With DFT-HSE06, we obtain for PdIn (P63/mmc) (on the lattice of AuIn) a density of electronic states g(E) within roughly 0.2 eV on either side of the Fermi level of 0.310 states/eV per atom and a ⟨v_F⟩ of 10.19 10⁵ m/s.

Calculations on TiB3N4 (Pm) with GFN1-xTB (tight binding) yield a density of electronic states g(E) within roughly 0.2 eV on either side of the Fermi level of 0.475 states/eV per atom, an isotropic shear modulus μ (Hill approximation) of 140.8 GPa, an E_Hill of 352.9 GPa, a polycrystalline Poisson's ratio ν (Hill average) of 0.253, a longitudinal wave speed c_L in a polycrystal of 10.41 km s⁻¹ and a polycrystalline transverse sound velocity of 5.989 km s⁻¹.

With r2SCAN+rVV10, we obtain for AgCuPS4 (I-4) a density of electronic states g(E) within roughly 0.2 eV on either side of the Fermi level of 0.633 states/eV per atom.

Calculations on V2W3C5 (Amm2) with DFT-r2SCAN yield a density of electronic states g(E) within roughly 0.2 eV on either side of the Fermi level of 0.592 states/eV per atom.

Calculations on ZrV5Ga2N2 (Amm2) with DFT-HSE06 yield a density of electronic states g(E) within roughly 0.2 eV on either side of the Fermi level of 0.374 states/eV per atom.

Calculations on ScPd4CuGa2 (P4/mmm) with OFR2 yield a density of electronic states g(E) within roughly 0.2 eV on either side of the Fermi level of 0.475 states/eV per atom.

Calculations on Rh3Al (Pm-3m) (at the lattice parameters of Rh3Ga) with vdW-DF2 yield a density of electronic states g(E) within roughly 0.2 eV on either side of the Fermi level of 1.115 states/eV per atom and a ⟨v_F⟩ of 2.954 10⁵ m/s.

Calculations on Co2HfSi2 (I4/mmm) ((100) plane strained biaxially by +0.75%) with r2SCAN+rVV10 yield a density of electronic states g(E) within roughly 0.2 eV on either side of the Fermi level of 0.417 states/eV per atom, a strain energy of 1.721 meV atom⁻¹ and a mean in-plane normal stress in the tension-positive convention of 2.839 GPa.

With DFT-HSE06, we obtain for HgYAuGa (F-43m) (at the lattice parameters of MgYAuGa) a density of electronic states g(E) within roughly 0.2 eV on either side of the Fermi level of 0.326 states/eV per atom.

Calculations on Y2Cu3Zn (R-3m) with DFT-PBEsol yield a density of electronic states g(E) within roughly 0.2 eV on either side of the Fermi level of 0.704 states/eV per atom, an isotropic shear modulus μ (Hill approximation) of 39.37 GPa, an E_Hill of 103.4 GPa, an elastic modulus C11 of 150.1 GPa, an elastic modulus C12 of 58.76 GPa and an elastic modulus C13 of 66.81 GPa.

Calculations on Co2AlGe2 (P-3m1) with DFT-PBEsol yield a density of electronic states g(E) within roughly 0.2 eV on either side of the Fermi level of 0.367 states/eV per atom, an isotropic shear modulus μ (Hill approximation) of 73.33 GPa, an E_Hill of 190.3 GPa, an elastic modulus C11 of 240.2 GPa, an elastic modulus C12 of 92.05 GPa and an elastic modulus C13 of 102.4 GPa.

With DFT (LDA), we obtain for IrSi2 (Fm-3m) a density of electronic states g(E) within roughly 0.2 eV on either side of the Fermi level of 0.329 states/eV per atom and a ⟨v_F⟩ of 7.921 10⁵ m/s.

Calculations on Co2Al2Si (P-3m1) (+1% uniaxial strain along [0001]) with DFT-PBEsol yield a density of electronic states g(E) within roughly 0.2 eV on either side of the Fermi level of 0.608 states/eV per atom, a strain energy of 0.995 meV atom⁻¹ and a uniaxial stress (tension positive) of 2.599 GPa.

Calculations on TiGe2 (P6222) with DFT (LDA) yield a density of electronic states g(E) within roughly 0.2 eV on either side of the Fermi level of 0.455 states/eV per atom.

Calculations on NiZnSi (Pmmm) (at the lattice parameters of NiZnGa) with AM05 yield a density of electronic states g(E) within roughly 0.2 eV on either side of the Fermi level of 0.465 states/eV per atom, a ⟨v_F⟩ of 6.100 10⁵ m/s and a largest on-site spin moment of 0.000 μ_B.

With DFT-r2SCAN, we obtain for Hf2PdGa (Fm-3m) a density of electronic states g(E) within roughly 0.2 eV on either side of the Fermi level of 1.178 states/eV per atom, a polarization-averaged intraband plasma energy of 3.903 eV and a ρ × λ (directional average) of 9.263 10⁻¹⁶ Ω m².

With DFT (LDA), we obtain for tetraindium triselenide (R-3m) (at the lattice parameters of In4Te3) a density of electronic states g(E) within roughly 0.2 eV on either side of the Fermi level of 0.466 states/eV per atom.

With r2SCAN+rVV10+SOC, we obtain for TiWGe2Si2 (C2) a density of electronic states g(E) within roughly 0.2 eV on either side of the Fermi level of 0.315 states/eV per atom.

Calculations on Hf2RhAg3 (P4mm) with DFT (LDA) yield a density of electronic states g(E) within roughly 0.2 eV on either side of the Fermi level of 0.598 states/eV per atom.

Calculations on famatinite Cu3SbS4 (I-42m) with AM05 yield a density of electronic states g(E) within roughly 0.2 eV on either side of the Fermi level of 0.258 states/eV per atom.

Calculations on BaAuSi3 (I4mm) with optB88-vdW yield a density of electronic states g(E) within roughly 0.2 eV on either side of the Fermi level of 0.263 states/eV per atom.

With PBEsol+D3(BJ), we obtain for BaSrCa2Zn (P4/mmm) a density of electronic states g(E) within roughly 0.2 eV on either side of the Fermi level of 1.240 states/eV per atom.

Calculations on aluminum monotelluride (Fm-3m) with r2SCAN+D3(BJ) yield a density of electronic states g(E) within roughly 0.2 eV on either side of the Fermi level of 0.418 states/eV per atom, a ⟨v_F⟩ of 10.29 10⁵ m/s and an energy relative to the R3m phase of 215.1 meV atom⁻¹.

With DFT (LDA), we obtain for Ag3AuSn2 (P-3m1) (at the lattice parameters of Pd3AuSn2) a density of electronic states g(E) within roughly 0.2 eV on either side of the Fermi level of 0.330 states/eV per atom.